CaI2/PtSTe van der Waals heterostructure by r2SCAN+rVV10 with HSE06 band edges (remark: this method failed a lab check: barrier for holes) → valence band offset of the bottom layer with respect to the top layer 2.16 eV
film of Pnma ZrPtGe (001) on F-43m CdTe (100) by r2SCAN+rVV10 with HSE06 band edges (remark: this method failed a lab check: a barrier's change between two metals on one substrate) → electron injection barrier 0.710 eV, hole injection barrier 0.581 eV
bilayer TiCl3 (group 151) by r2SCAN+rVV10 (remark: this method failed a lab check: normal stiffness) → normal traction–separation stiffness 46.6 GPa/nm
ScCu2 (I4/mmm) by r2SCAN → shear modulus G 46 GPa, modulus of elasticity 122 GPa
Pnma Ca2Si (011) on P21/c Sr2B2O5 (001) by r2SCAN+rVV10 with HSE06 band edges → valence band offset of the film with respect to the substrate 4.96 eV, conduction band offset of the film with respect to the substrate -0.527 eV
film of P63/mmc Mo2GaC (0001) on I-42d MgGeP2 (110) by r2SCAN+rVV10 → smallest cross-interface atomic separation 2.40 angstrom, interfacial dipole 0.406 eV
Y3Ge5 on ZnS(001) by r2SCAN → interface energy per unit area -0.300 J/m2
film of Fm-3m TaC (100) on I-42d CuAlTe2 (001) by r2SCAN+rVV10 → smallest cross-interface atomic separation 3.02 angstrom, interfacial dipole -1.17 eV
Immm Na2PtO2(001) on Cmcm YBO3(100) by r2SCAN+rVV10 → ideal work of separation 1.19 J/m2, smallest cross-interface atomic separation 2.30 angstrom, interfacial dipole -1.17 eV
film of P4/mmm NbIr (100) on Im-3m Nb (110) by r2SCAN+rVV10 → ideal work of separation 5.17 J/m2, smallest cross-interface atomic separation 2.59 angstrom, contact potential difference Φ(film) − Φ(substrate) -0.168 eV
P-4m2 InGaAs2(100) [zincblende (110)] on P42/mnm GeO2(110), fit 2 by r2SCAN+rVV10 → ideal work of separation 0.581 J/m2, smallest cross-interface atomic separation 2.20 angstrom, interfacial dipole -1.41 eV
film of P63/mmc NbSe2 (0001) on I222 Ag2BaSnS4 (001) by r2SCAN+rVV10 with HSE06 band edges (remark: this method failed a lab check: a barrier's change between two metals on one substrate) → electron injection barrier 1.14 eV, hole injection barrier 0.179 eV
film of C2/m TaSb2 (20-1) on I-42m Cu2CdSnTe4 (101) by r2SCAN+rVV10 with HSE06 band edges (remark: this method failed a lab check: a barrier's change between two metals on one substrate) → electron injection barrier 0.219 eV, hole injection barrier 0.294 eV
cubic strontium manganite by r2SCAN → net magnetic moment μ 0.00 μB/atom
film of P-421m AgYTe2 (100) on Pnma Ca2Si (100) by r2SCAN+rVV10 → ideal work of separation 0.696 J/m2, smallest cross-interface atomic separation 2.46 angstrom, interfacial dipole 2.15 eV
WS2/SnS2 van der Waals heterostructure by r2SCAN+rVV10 → interface binding energy 15.0 meV/Å², vertical distance between the layers 3.41 angstrom, interfacial dipole 0.00948 eV